Simulation summary

## SrAlGaSe4 [#40]
MACE-MPA-0 (machine-learned potential) results
bulk modulus: 33 GPa

## Be3CdZn2S6 [#156]
PBEsol results
bulk modulus: 80 GPa